Computed values

With DFT (PBEsol), we obtain for tetragonal ordered Sn0.5Ge0.25Si0.25 (#115) (-1% biaxial strain in the (001) plane) a lattice constant a of 4.242 Å, a lattice constant c of 6.098 Å, a density of 5.118 g/cm³, a mean distance to the nearest neighbour of 2.604 Å, a shortest distance from Si to its first shell of neighbours of 2.596 Å and a longest distance from Si to its first shell of neighbours of 2.596 Å. With DFT (PBEsol), we obtain for Cd5S4Te (I-4m2) a lattice constant a of 4.234 Å, a lattice constant c of 29.58 Å, a density of 5.124 g/cm³ and a mean distance to the nearest neighbour of 2.562 Å. With DFT (PBE), we obtain for rhombohedral Zn5CdMg2Se8 (#160) (-3% biaxial strain in the (0001) plane) a lattice constant a of 4.012 Å, a lattice constant c of 83.15 Å, a density of 4.811 g/cm³, a mean distance to the nearest neighbour of 2.490 Å, a shortest distance from Cd to its first shell of neighbours of 2.605 Å and a longest distance from Cd to its first shell of neighbours of 2.650 Å. With DFT (PBEsol), we obtain for rhombohedral NbTaLi2O6 (#148) a lattice constant a of 5.166 Å, a lattice constant c of 13.73 Å, a density of 6.025 g/cm³, a mean distance to the nearest neighbour of 1.982 Å, a shortest distance from O to its first shell of neighbours of 1.979 Å and a longest distance from O to its first shell of neighbours of 1.992 Å. Calculations on monoclinic ReTiSnTe6 (#8) with DFT (PBE) (remark: doubtful) yield a lattice constant a of 16.46 Å and a lattice constant c of 9.990 Å. Calculations on trigonal ordered CdSe0.5Te0.5 (#156) with DFT (PBE) yield a lattice constant a of 4.532 Å, a lattice constant c of 7.419 Å, a density of 5.429 g/cm³, a mean distance to the nearest neighbour of 2.734 Å, a shortest distance from Te to its first shell of neighbours of 2.824 Å and a longest distance from Te to its first shell of neighbours of 2.868 Å. With DFT (PBEsol), we obtain for cubic ZnLa (#221) a lattice constant a of 3.689 Å, a density of 6.755 g/cm³ and a mean distance to the nearest neighbour of 3.195 Å. In experiments on it, a = 3.76 Å (B2). Calculations on a two-dimensional structure of cupric fluoride (CuF2) with DFT (r2SCAN) yield a lattice constant a of 3.362 Å, a lattice constant b of 5.214 Å, a mean distance to the nearest neighbour of 1.912 Å, a height between the outermost atoms of 1.880 Å, a shortest distance from F to its first shell of neighbours of 1.912 Å and a longest distance from F to its first shell of neighbours of 1.919 Å. With DFT (PBEsol), we obtain for orthorhombic Ge2Si (#44) (at 4 GPa) a lattice constant a of 3.892 Å, a lattice constant b of 11.66 Å, a lattice constant c of 5.487 Å, a density of 4.626 g/cm³, a mean distance to the nearest neighbour of 2.369 Å and a shortest distance from Ge to its first shell of neighbours of 2.360 Å. Calculations on orthorhombic Mn2NdSr3O8 (#38) with PBE+U yield a lattice constant a of 5.528 Å, a lattice constant b of 5.522 Å and a lattice constant c of 12.39 Å. With DFT (PBEsol), we obtain for rhombohedral SnZn2SiO6 (#146) (+2.4% biaxial strain in the (0001) plane) a lattice constant a of 5.200 Å, a lattice constant c of 13.47 Å, a density of 5.902 g/cm³, a mean distance to the nearest neighbour of 1.894 Å, a shortest distance from Zn to its first shell of neighbours of 1.987 Å and a longest distance from Zn to its first shell of neighbours of 2.255 Å. Calculations on orthorhombic Mn2LiNaO3 (#19) with PBE+U yield a lattice constant a of 6.325 Å, a lattice constant b of 6.372 Å and a lattice constant c of 8.852 Å.